Q: What does GGA-PBE give for Al substituting for Ni in BaNiS2 (P4/nmm) (12.5% Al)?
A: The density of states within about 0.4 eV of the Fermi energy is 0.521 states/eV per atom, the spin polarisation near the Fermi level is -7.38 %, the net spin magnetization integrated over the cell is 2.066 Bohr magnetons and the maximum spin magnetic moment on a single atom is 0.523 Bohr magnetons.

Task: estimate the r²SCAN result for CuAl2-type RhZr2.
Answer: density of states within about 0.4 eV of the Fermi energy 1.199 states/eV per atom

Task: estimate the r²SCAN result for the Zn_Ni defect in Ni6FeMn (Fm-3m) (1 in every 24 substituted).
Answer: density of states within about 0.4 eV of the Fermi energy 0.531 states/eV per atom, spin polarisation near the Fermi level -41.29 %, net spin magnetization integrated over the cell 42.49 Bohr magnetons and maximum spin magnetic moment on a single atom 3.526 Bohr magnetons

Task: estimate the GGA-PBEsol result for Cu2ZnCa3O6 (P2/m).
Answer: density of states within about 0.4 eV of the Fermi energy 0.142 states/eV per atom

Task: estimate the GGA-PBE result for the Nb_W defect (site 2 of 2) in W3Ta2N5 (P-6m2) (1 in every 12 substituted).
Answer: density of states within about 0.4 eV of the Fermi energy 0.386 states/eV per atom

Q: What does LDA give for the Nb_Zr defect (site 1 of 2) in Zr2HfN3 (P-3m1) (25% Nb-doped)?
A: The density of states within about 0.4 eV of the Fermi energy is 0.297 states/eV per atom.

Q: What does r²SCAN+D3(BJ) give for a neutral N vacancy (next to 2 Ti and 4 Zr) in ZrTi2N3 (I4/mmm) (30-atom cell)?
A: The density of states within about 0.4 eV of the Fermi energy is 0.402 states/eV per atom.

Q: What does r²SCAN give for a 2D sheet of GeIn2Te4?
A: The density of states within about 0.4 eV of the Fermi energy is 0.218 states/eV per atom.

Q: What does GGA-PBE give for the Ga_Si defect (site 2 of 2) in Co4MoV3Si4 (P-43m) (12.5% Ga-doped) (remark: doubtful)?
A: The density of states within about 0.4 eV of the Fermi energy is 0.246 states/eV per atom.

Q: What does WC give for the Sn_Ga defect in GaMo2C MAX phase (P63/mmc) (25% Sn-doped, at a (0001) biaxial strain of +1.2% (ordered structure's axes))?
A: The density of states within about 0.4 eV of the Fermi energy is 0.602 states/eV per atom.

Task: estimate the SCAN result for Cr2Mo2CN3 (P3m1).
Answer: density of states within about 0.4 eV of the Fermi energy 0.485 states/eV per atom

Task: estimate the r²SCAN result for the Se_As defect in Cu4SrAs2 (R-3m) (1 in every 8 substituted).
Answer: density of states within about 0.4 eV of the Fermi energy 0.200 states/eV per atom